Relaxed structures from a DFT study of an O vacancy near the interface of amorphous Al2O3 on ZnO(11-20)

They can include metastable forms and reference structures, such as a clean host or a free molecule. Learned potentials proposed many of the starting structures, and made any amorphous part.

A periodic cell (Al50O138Zn64, charge +2), relaxed in r2SCAN:
252
Lattice="11.2082 0 0 0 10.4233 0 0 0 24.4161" pbc="T T T"
Zn 7.588 2.202 0.216
Zn 7.618 7.223 0.341
O 7.551 0.085 0.435
O 3.96 7.19 0.508
O 9.808 1.681 0.603
Zn 3.816 5.184 0.597
Zn 9.534 10.13 0.562
O 1.875 4.642 0.745
Zn 1.919 7.935 0.738
O 3.811 2.122 0.806
Zn 1.882 2.656 0.795
O 9.541 7.342 0.791
Zn 3.753 0.143 0.877
Zn 9.408 5.222 0.915
O 7.497 5.397 0.851
O 2.043 9.807 0.867
O 6.758 2.232 2.147
Zn 6.766 0.145 2.224
Zn 4.452 7.973 2.201
Zn 10.4 2.493 2.27
O 4.7 4.646 2.285
Zn 6.612 4.773 2.332
O 4.911 9.841 2.31
O 10.382 9.779 2.33
O 1.095 1.97 2.39
Zn 4.831 2.651 2.391
O 10.415 4.495 2.368
O 1.143 7.188 2.438
Zn 10.492 7.827 2.401
Zn 1.034 10.41 2.373
Zn 1.049 5.236 2.457
O 7.612 9.821 3.84
O 9.514 1.962 3.938
Zn 7.665 2.573 3.914
O 3.955 7.221 3.873
Zn 3.902 0.007 3.98
Zn 9.534 0.003 3.962
O 3.924 1.974 3.953
Zn 2.037 2.584 4.009
O 2.027 4.562 3.997
O 7.614 4.567 3.954
Zn 3.864 5.233 3.972
Zn 9.491 5.151 4.004
O 9.528 7.141 3.988
O 2.046 9.8 3.988
Zn 2.035 7.838 4.052
Zn 7.854 7.976 4.29
O 6.722 1.96 5.511
O 4.833 4.581 5.54
O 4.856 9.768 5.54
Zn 6.698 0.001 5.565
O 1.115 1.94 5.606
Zn 4.854 2.602 5.589
Zn 10.459 2.564 5.586
O 10.445 4.54 5.588
Zn 1.104 5.155 5.648
Zn 6.7 5.179 5.587
O 1.145 7.136 5.633
O 6.719 7.168 5.569
Zn 4.847 7.806 5.57
Zn 10.506 7.763 5.643
O 10.432 9.737 5.563
Zn 1.097 10.39 5.62
O 7.659 4.52 7.143
O 7.662 9.717 7.11
O 3.934 1.925 7.164
O 9.539 1.898 7.182
Zn 2.062 2.542 7.246
Zn 7.681 2.544 7.165
O 2.055 4.518 7.224
Zn 3.909 5.158 7.208
O 3.939 7.135 7.159
O 9.521 7.114 7.199
O 2.049 9.733 7.195
Zn 9.53 10.346 7.242
Zn 3.91 10.373 7.183
Zn 9.531 5.13 7.252
Zn 2.071 7.76 7.279
Zn 7.662 7.751 7.277
O 4.879 9.714 8.742
O 6.765 1.875 8.761
Zn 4.904 2.526 8.785
Zn 10.487 2.486 8.826
O 4.86 4.505 8.787
O 10.471 4.465 8.827
Zn 6.726 5.12 8.778
Zn 4.866 7.745 8.81
Zn 10.482 7.718 8.833
O 10.464 9.692 8.832
Zn 1.112 10.346 8.839
Zn 6.752 10.32 8.793
O 1.159 1.9 8.859
Zn 1.124 5.101 8.879
O 1.14 7.086 8.866
O 6.733 7.098 8.855
O 7.693 4.444 10.308
O 7.715 9.642 10.337
O 9.6 1.788 10.432
O 3.995 1.898 10.381
Zn 7.743 2.466 10.37
Zn 3.925 5.1 10.423
O 9.566 7.03 10.411
O 3.959 7.079 10.405
O 2.06 9.673 10.39
Zn 3.907 10.34 10.352
Zn 2.126 2.509 10.493
O 2.057 4.497 10.479
Zn 9.562 5.037 10.505
Zn 2.09 7.71 10.482
Zn 7.704 7.68 10.487
Zn 9.589 10.217 10.561
O 4.94 9.699 11.886
O 6.808 1.794 12.017
Zn 10.648 2.334 12.012
O 4.932 4.477 12.043
Zn 6.83 5.053 11.989
Zn 4.882 7.715 12.045
O 1.32 1.755 12.136
Zn 4.906 2.456 12.056
O 10.544 4.313 12.073
Zn 10.475 7.577 12.081
Zn 1.218 10.208 12.148
Zn 6.826 10.188 12.058
Zn 1.17 5.06 12.224
O 6.737 7.036 12.216
O 1.231 7.119 12.234
O 10.549 9.562 12.193
O 8.029 4.095 13.111
O 8.103 9.226 13.147
O 9.225 6.477 13.183
O 2.686 9.375 13.194
O 2.501 4.142 13.348
O 9.32 1.507 13.408
O 3.75 1.576 13.363
Al 7.77 2.414 13.408
O 3.775 6.749 13.382
Al 4.036 4.992 13.542
Al 4.173 10.291 13.479
Al 9.672 4.797 13.643
Al 7.86 7.534 13.566
Al 2.309 7.725 13.581
Al 2.199 2.382 13.741
Al 9.608 9.919 13.891
O 0.586 2.86 14.352
O 0.215 5.52 14.353
O 5.571 9.946 14.41
O 11.113 0.246 14.603
Al 10.407 1.934 14.841
O 6.796 1.986 14.804
O 4.929 4.209 14.828
O 9.952 8.317 14.821
O 9.527 3.693 15.082
Al 11.157 7.052 15.147
O 1.379 8.1 15.089
Al 1.274 4.323 15.314
O 7.517 7.328 15.319
Al 6.798 0.25 15.356
O 8.558 10.361 15.498
O 2.449 0.345 15.732
O 2.719 5.539 15.702
Al 1.004 9.844 15.708
O 2.529 2.978 15.759
Al 6.17 3.225 15.923
Al 3.79 4.16 16.227
O 6.868 4.866 16.234
O 4.962 7.721 16.305
Al 8.975 7.802 16.257
Al 6.293 6.535 16.407
O 10.133 1.809 16.605
O 10.294 6.64 16.633
Al 3.172 1.519 16.844
Al 9.952 3.562 16.791
O 4.664 2.706 16.933
O 0.363 4.334 16.909
O 6.329 0.069 17.041
Al 3.424 6.754 16.955
Al 9.444 0.182 17.071
O 11.091 9.742 17.21
O 7.284 2.76 17.338
O 4.547 5.39 17.443
Al 5.012 9.138 17.591
O 1.715 6.83 17.719
O 8.709 8.798 17.674
O 3.955 0.104 17.874
Al 7.413 4.593 17.898
Al 0.176 5.922 17.968
O 7.188 6.586 17.994
Al 7.003 1.269 18.191
O 9.177 4.439 18.157
O 2.13 1.635 18.411
O 3.856 7.925 18.382
O 8.656 0.752 18.61
O 2.759 4.196 18.861
Al 7.58 8.092 18.851
Al 11.09 9.075 18.868
Al 4.497 4.505 18.999
Al 1.296 3.092 19.056
O 10.686 7.346 19.111
Al 2.342 7.688 19.126
O 6.131 9.099 19.128
Al 2.809 0.181 19.177
O 6.254 4.188 19.223
O 1.616 9.282 19.323
O 10.837 2.422 19.355
O 0.359 4.8 19.424
Al 9.947 3.976 19.745
O 6.27 1.485 19.889
Al 9.649 1.302 20.052
O 10.368 10.003 20.221
O 8.625 2.8 20.373
Al 5.686 10.274 20.394
Al 6.932 3.134 20.494
O 2.194 6.677 20.477
O 8.162 7.728 20.49
Al 2.321 4.836 20.63
Al 9.818 6.942 20.597
O 3.888 10.346 20.655
O 1.742 3.075 20.841
O 4.197 4.766 20.758
O 9.429 5.234 20.93
O 6.865 4.382 21.811
O 11.017 7.531 21.773
O 6.595 9.639 21.797
O 10.116 1.289 22.011
Al 7.089 7.834 22.031
Al 10.846 10.055 21.965
O 1.345 0.225 22.052
Al 5.276 5.124 22.077
Al 1.612 7.09 22.124
Al 1.604 2.036 22.184
O 5.472 6.893 22.187
O 1.869 5.279 22.349
Al 3.102 10.156 22.312
Al 8.573 4.931 22.496
O 2.911 8.307 22.545
O 3.237 1.629 22.731
O 8.357 6.777 22.834
O 6.046 1.625 23.413
Al 10.11 2.355 23.422
O 8.692 3.386 23.423
Al 4.565 7.982 23.395
O 10.17 9.228 23.386
O 0.657 2.915 23.483
O 4.62 4.239 23.492
Al 10.301 7.369 23.52
O 4.494 9.851 23.547
Al 6.327 10.225 23.526
Al 4.523 2.467 23.595
O 10.296 5.331 23.556
Al 0.849 5.008 23.717
O 0.898 6.964 23.904
O 6.401 8.363 23.896

A periodic cell (Al50O138Zn64), relaxed in r2SCAN:
252
Lattice="11.2082 0 0 0 10.4233 0 0 0 24.4161" pbc="T T T"
Zn 7.589 2.234 0.243
O 7.576 0.08 0.416
O 9.83 1.67 0.619
Zn 3.863 5.209 0.643
O 4.019 7.199 0.569
Zn 7.522 7.236 0.635
Zn 9.53 10.121 0.586
O 7.47 5.263 0.716
O 3.846 2.076 0.841
Zn 1.933 2.639 0.824
O 1.905 4.629 0.775
O 9.501 7.318 0.823
Zn 2.035 7.896 0.801
O 2.035 9.806 0.799
Zn 3.78 0.059 0.951
Zn 9.355 5.187 0.95
O 6.784 2.124 2.123
Zn 6.776 0.108 2.221
Zn 10.409 2.477 2.291
O 4.766 4.669 2.307
Zn 5.136 7.752 2.326
O 4.949 9.76 2.316
O 10.396 9.767 2.336
Zn 1.046 10.389 2.33
O 1.104 1.957 2.399
Zn 4.939 2.718 2.379
O 10.42 4.484 2.378
Zn 6.578 5.48 2.41
O 1.119 7.177 2.444
Zn 10.467 7.809 2.425
Zn 1.049 5.229 2.475
Zn 7.472 7.726 3.711
Zn 7.642 2.631 3.824
O 7.612 9.74 3.814
O 9.486 1.936 3.933
O 3.964 1.955 3.913
O 7.581 4.6 3.89
O 3.943 7.219 3.877
Zn 3.943 10.385 3.922
Zn 2.085 2.559 3.994
O 2.04 4.542 4.007
Zn 3.875 5.247 3.964
Zn 9.458 5.18 3.99
O 9.4 7.156 3.954
Zn 2.079 7.841 4.009
O 2.059 9.811 3.965
Zn 9.473 10.371 3.951
O 6.746 1.934 5.465
Zn 4.88 2.572 5.545
Zn 10.452 2.552 5.538
O 4.836 4.555 5.547
Zn 6.702 5.2 5.543
O 6.725 7.175 5.518
Zn 4.857 7.79 5.535
Zn 10.404 7.764 5.544
O 4.865 9.766 5.539
Zn 6.741 10.366 5.48
O 1.117 1.94 5.593
O 10.436 4.535 5.568
Zn 1.091 5.178 5.615
O 1.088 7.159 5.592
O 10.439 9.747 5.558
Zn 1.099 10.382 5.575
Zn 7.674 2.527 7.101
O 7.655 4.511 7.119
Zn 7.659 7.76 7.143
O 7.665 9.738 7.109
Zn 3.918 10.374 7.145
O 3.936 1.933 7.151
O 9.546 1.908 7.174
Zn 2.063 2.552 7.208
O 2.044 4.531 7.213
Zn 9.524 5.134 7.215
Zn 3.908 5.161 7.174
O 3.917 7.141 7.152
O 9.523 7.114 7.188
Zn 2.04 7.763 7.212
O 2.05 9.742 7.182
Zn 9.534 10.349 7.21
O 6.767 1.89 8.744
Zn 6.729 5.139 8.73
O 4.873 9.727 8.741
O 1.162 1.916 8.848
Zn 4.905 2.54 8.753
Zn 10.486 2.498 8.795
O 4.858 4.521 8.784
O 10.467 4.479 8.819
O 6.743 7.119 8.804
Zn 10.475 7.729 8.789
Zn 4.87 7.753 8.767
O 10.466 9.707 8.831
Zn 6.751 10.328 8.754
Zn 1.118 10.357 8.806
Zn 1.122 5.119 8.853
O 1.139 7.103 8.851
Zn 7.738 2.485 10.338
O 7.683 4.467 10.295
O 7.709 9.659 10.33
Zn 3.909 10.356 10.334
O 9.597 1.808 10.426
O 3.996 1.918 10.372
Zn 3.924 5.12 10.404
O 9.567 7.049 10.4
O 3.964 7.101 10.396
Zn 2.092 7.729 10.447
Zn 7.701 7.692 10.424
O 2.056 9.695 10.386
Zn 2.124 2.526 10.466
O 2.052 4.518 10.475
Zn 9.558 5.055 10.478
Zn 9.587 10.233 10.536
O 4.936 9.72 11.891
O 6.805 1.812 12.008
Zn 10.641 2.351 11.997
Zn 4.9 2.473 12.04
O 4.921 4.496 12.049
Zn 6.825 5.069 11.969
Zn 4.881 7.728 12.03
Zn 6.828 10.203 12.032
O 1.317 1.775 12.127
O 10.536 4.331 12.069
Zn 10.47 7.593 12.062
Zn 1.21 10.223 12.128
Zn 1.166 5.08 12.208
O 1.229 7.14 12.225
O 6.735 7.052 12.206
O 10.535 9.579 12.197
O 8.018 4.111 13.111
O 9.223 6.494 13.183
O 8.082 9.245 13.162
O 2.675 9.399 13.198
O 9.313 1.52 13.41
O 3.744 1.596 13.361
Al 7.761 2.427 13.402
O 2.489 4.163 13.36
O 3.767 6.768 13.384
Al 4.03 5.01 13.55
Al 4.169 10.308 13.476
Al 9.665 4.81 13.637
Al 7.852 7.546 13.56
Al 2.3 7.745 13.575
Al 2.189 2.398 13.728
Al 9.597 9.93 13.894
O 0.58 2.868 14.35
O 0.21 5.534 14.348
O 5.543 9.961 14.438
O 11.099 0.254 14.614
Al 10.399 1.945 14.842
O 6.792 1.991 14.801
O 4.921 4.22 14.836
O 9.94 8.328 14.826
O 9.52 3.704 15.079
O 1.366 8.11 15.086
Al 11.146 7.061 15.151
Al 1.272 4.337 15.313
O 7.513 7.323 15.318
Al 6.786 0.258 15.37
O 8.549 10.37 15.512
O 2.425 0.355 15.749
O 2.722 5.548 15.714
Al 0.986 9.848 15.721
O 2.513 2.988 15.776
Al 6.162 3.217 15.932
Al 3.785 4.156 16.24
O 6.86 4.857 16.25
O 4.962 7.711 16.33
Al 8.966 7.811 16.264
Al 6.299 6.531 16.421
O 10.129 1.818 16.607
O 10.289 6.656 16.641
Al 9.952 3.574 16.791
Al 3.159 1.514 16.865
O 4.656 2.686 16.916
O 0.348 4.363 16.888
Al 3.423 6.745 16.984
O 6.323 0.075 17.056
Al 9.44 0.188 17.087
O 11.079 9.733 17.224
O 7.271 2.747 17.345
O 4.537 5.372 17.468
Al 5.011 9.132 17.619
O 1.711 6.825 17.742
O 8.69 8.793 17.683
O 3.936 0.085 17.882
Al 7.406 4.574 17.918
Al 0.164 5.921 17.989
O 7.184 6.577 18.006
Al 7.006 1.263 18.219
O 9.17 4.426 18.165
O 2.14 1.635 18.445
O 3.855 7.906 18.408
O 8.663 0.748 18.623
O 2.771 4.192 18.913
Al 7.579 8.078 18.88
Al 11.081 9.05 18.888
Al 4.503 4.519 19.046
Al 1.306 3.088 19.119
O 10.667 7.324 19.142
O 6.13 9.096 19.137
Al 2.811 0.168 19.209
O 6.254 4.168 19.245
Al 2.341 7.671 19.161
O 1.613 9.268 19.325
O 10.848 2.403 19.384
O 0.35 4.773 19.412
Al 9.944 3.959 19.764
O 6.267 1.474 19.906
Al 9.661 1.284 20.09
O 10.367 9.98 20.234
O 8.621 2.778 20.366
Al 5.696 10.258 20.428
Al 6.937 3.125 20.541
O 2.189 6.662 20.511
O 8.157 7.717 20.508
Al 2.355 4.829 20.7
Al 9.803 6.928 20.664
O 3.895 10.323 20.673
O 4.22 4.774 20.8
O 1.755 3.072 20.888
O 9.446 5.204 20.959
O 6.881 4.38 21.835
O 11.036 7.542 21.797
O 6.627 9.633 21.803
O 1.363 0.198 22.047
O 10.14 1.262 22.012
Al 10.863 10.016 21.987
Al 5.298 5.111 22.14
Al 7.128 7.82 22.123
Al 1.621 2.008 22.222
O 5.496 6.873 22.225
Al 1.616 7.091 22.18
O 1.876 5.277 22.393
Al 3.122 10.131 22.362
Al 8.602 4.931 22.566
O 2.938 8.286 22.571
O 3.255 1.6 22.748
O 8.456 6.786 22.82
O 6.065 1.621 23.39
Al 10.136 2.325 23.439
O 8.714 3.332 23.379
O 10.169 9.218 23.407
O 0.681 2.873 23.51
O 4.606 4.21 23.516
Al 4.603 7.962 23.454
Al 6.358 10.221 23.532
Al 4.536 2.435 23.636
O 10.313 5.297 23.602
Al 10.264 7.356 23.562
O 4.533 9.829 23.565
Al 0.865 5.032 23.778
O 0.901 6.969 23.948
O 6.474 8.339 23.88

A periodic cell (Al50O138Zn64, charge +1, net moment 1 μB), relaxed in r2SCAN:
252
Lattice="11.2082 0 0 0 10.4233 0 0 0 24.4161" pbc="T T T"
Zn 7.592 2.213 0.235
O 7.57 0.083 0.417
Zn 7.595 7.22 0.438
O 4.003 7.2 0.55
O 9.824 1.676 0.611
Zn 3.833 5.202 0.618
Zn 9.537 10.126 0.573
O 3.833 2.094 0.827
Zn 1.914 2.644 0.815
O 1.893 4.633 0.764
O 7.495 5.328 0.78
O 9.538 7.323 0.807
Zn 1.996 7.916 0.783
O 2.029 9.813 0.816
Zn 3.764 0.09 0.923
Zn 9.403 5.204 0.928
O 6.775 2.165 2.135
Zn 6.775 0.122 2.215
Zn 10.406 2.478 2.286
O 4.718 4.654 2.302
Zn 4.891 7.824 2.269
O 4.935 9.8 2.311
O 10.389 9.772 2.333
Zn 1.041 10.396 2.348
O 1.101 1.961 2.396
Zn 4.894 2.676 2.386
O 10.419 4.484 2.377
Zn 6.588 5.116 2.385
O 1.132 7.179 2.442
Zn 10.483 7.818 2.419
Zn 1.05 5.23 2.47
O 7.611 9.784 3.825
O 9.499 1.944 3.938
O 3.946 1.959 3.932
Zn 7.651 2.593 3.866
O 7.599 4.58 3.939
O 3.952 7.21 3.879
Zn 7.61 7.822 3.933
Zn 3.927 10.4 3.945
Zn 2.063 2.564 4.004
O 2.028 4.545 4.007
Zn 3.859 5.234 3.984
Zn 9.48 5.164 4.002
O 9.449 7.145 3.964
Zn 2.066 7.838 4.025
O 2.055 9.804 3.972
Zn 9.5 10.39 3.96
O 6.736 1.942 5.488
O 4.832 4.559 5.549
O 6.718 7.165 5.543
O 4.861 9.763 5.539
Zn 6.724 10.387 5.52
O 1.116 1.935 5.6
Zn 4.868 2.577 5.569
Zn 10.456 2.552 5.563
O 10.439 4.533 5.581
Zn 1.094 5.168 5.635
Zn 6.696 5.185 5.583
O 1.11 7.149 5.604
Zn 4.849 7.794 5.557
Zn 10.441 7.762 5.583
O 10.438 9.741 5.561
Zn 1.099 10.381 5.595
Zn 7.678 2.529 7.134
O 7.659 4.509 7.138
O 7.663 9.728 7.112
O 3.934 1.926 7.16
O 9.544 1.9 7.18
Zn 2.062 2.544 7.227
O 2.046 4.523 7.219
Zn 9.527 5.13 7.236
Zn 3.905 5.156 7.195
O 3.923 7.134 7.157
O 9.523 7.111 7.192
Zn 2.049 7.758 7.239
Zn 7.663 7.756 7.197
O 2.05 9.735 7.188
Zn 9.533 10.344 7.225
Zn 3.915 10.37 7.163
O 4.876 9.719 8.742
O 6.766 1.881 8.754
Zn 4.905 2.531 8.77
Zn 10.487 2.49 8.811
O 4.859 4.512 8.788
O 10.469 4.47 8.825
Zn 6.727 5.131 8.758
O 6.74 7.11 8.822
Zn 4.868 7.747 8.787
Zn 10.478 7.722 8.808
O 10.466 9.698 8.832
Zn 1.116 10.35 8.821
Zn 6.752 10.322 8.773
O 1.161 1.906 8.854
Zn 1.123 5.109 8.868
O 1.139 7.093 8.857
O 7.687 4.456 10.304
O 7.712 9.65 10.334
Zn 3.909 10.348 10.343
O 9.598 1.798 10.43
O 3.996 1.908 10.378
Zn 7.74 2.476 10.354
Zn 3.925 5.11 10.415
O 9.567 7.04 10.404
O 3.963 7.091 10.401
O 2.058 9.684 10.388
Zn 2.126 2.517 10.478
O 2.055 4.508 10.479
Zn 9.56 5.046 10.492
Zn 2.092 7.72 10.462
Zn 7.702 7.686 10.451
Zn 9.588 10.225 10.548
O 4.938 9.711 11.89
O 6.807 1.804 12.014
Zn 10.644 2.344 12.004
Zn 4.903 2.466 12.049
O 4.926 4.488 12.048
Zn 6.828 5.063 11.981
Zn 4.883 7.723 12.037
Zn 6.828 10.197 12.044
O 1.318 1.766 12.131
O 10.54 4.323 12.072
Zn 10.473 7.587 12.07
Zn 1.214 10.216 12.136
Zn 1.168 5.072 12.216
O 6.738 7.046 12.21
O 1.231 7.132 12.228
O 10.542 9.572 12.195
O 8.024 4.105 13.112
O 9.225 6.488 13.184
O 8.092 9.239 13.157
O 2.68 9.39 13.197
O 9.317 1.515 13.41
O 3.747 1.588 13.363
Al 7.766 2.422 13.406
O 2.494 4.155 13.357
O 3.772 6.761 13.383
Al 4.033 5.004 13.548
Al 4.171 10.301 13.478
Al 9.669 4.806 13.64
Al 7.857 7.543 13.563
Al 2.305 7.738 13.578
Al 2.193 2.391 13.732
Al 9.604 9.928 13.893
O 0.214 5.529 14.35
O 0.584 2.865 14.351
O 5.556 9.955 14.427
O 11.107 0.253 14.61
Al 10.404 1.942 14.842
O 6.795 1.99 14.803
O 4.926 4.216 14.833
O 9.947 8.326 14.824
O 9.525 3.701 15.08
Al 11.151 7.059 15.148
O 1.373 8.107 15.088
Al 1.275 4.333 15.312
O 7.517 7.329 15.319
Al 6.793 0.255 15.364
O 8.555 10.368 15.508
O 2.438 0.351 15.745
O 2.724 5.546 15.708
Al 0.996 9.848 15.715
O 2.522 2.985 15.771
Al 6.167 3.223 15.927
Al 3.789 4.16 16.235
O 6.865 4.864 16.243
O 4.964 7.718 16.32
Al 8.972 7.812 16.262
Al 6.299 6.536 16.415
O 10.132 1.817 16.607
O 10.293 6.652 16.637
Al 9.954 3.572 16.79
Al 3.166 1.52 16.857
O 4.661 2.699 16.927
O 0.357 4.353 16.897
O 6.327 0.074 17.05
Al 3.426 6.752 16.97
Al 9.444 0.189 17.08
O 11.086 9.742 17.219
O 7.278 2.756 17.341
O 4.543 5.383 17.457
Al 5.013 9.138 17.607
O 1.716 6.83 17.732
O 8.701 8.797 17.682
O 3.949 0.099 17.882
Al 7.411 4.585 17.908
Al 0.172 5.924 17.976
O 7.188 6.583 18.003
Al 7.005 1.268 18.205
O 9.174 4.434 18.161
O 2.136 1.639 18.432
O 3.857 7.918 18.396
O 8.661 0.754 18.618
O 2.766 4.198 18.89
Al 7.582 8.085 18.87
Al 11.088 9.069 18.879
Al 4.502 4.512 19.022
Al 1.301 3.094 19.091
O 10.682 7.34 19.126
Al 2.343 7.682 19.145
O 6.132 9.098 19.134
Al 2.812 0.178 19.196
O 6.256 4.18 19.234
O 1.616 9.277 19.326
O 10.843 2.416 19.372
O 0.352 4.79 19.416
Al 9.945 3.97 19.753
O 6.269 1.482 19.897
Al 9.655 1.297 20.073
O 10.37 9.995 20.232
O 8.624 2.793 20.372
Al 5.69 10.269 20.409
Al 6.934 3.131 20.518
O 2.195 6.671 20.496
O 8.165 7.723 20.505
Al 9.819 6.937 20.626
Al 2.346 4.834 20.668
O 3.892 10.338 20.667
O 4.214 4.768 20.78
O 1.748 3.08 20.867
O 9.436 5.224 20.943
O 6.875 4.381 21.825
O 11.031 7.525 21.789
O 6.613 9.64 21.796
O 10.127 1.282 22.015
Al 10.857 10.046 21.98
O 1.357 0.219 22.051
Al 5.289 5.118 22.111
Al 7.106 7.831 22.076
Al 1.616 2.029 22.206
O 5.483 6.883 22.208
Al 1.623 7.09 22.156
Al 3.114 10.149 22.341
O 1.888 5.279 22.376
Al 8.587 4.934 22.526
O 2.93 8.3 22.561
O 3.249 1.621 22.741
O 8.39 6.777 22.846
O 6.06 1.628 23.399
Al 10.126 2.347 23.434
O 8.707 3.37 23.412
Al 4.585 7.976 23.427
O 10.177 9.222 23.395
O 0.671 2.902 23.498
O 4.619 4.227 23.511
Al 10.304 7.362 23.544
Al 6.345 10.23 23.525
Al 4.533 2.452 23.621
O 10.315 5.32 23.573
O 4.516 9.845 23.558
Al 0.866 5.016 23.747
O 0.915 6.967 23.931
O 6.438 8.358 23.88
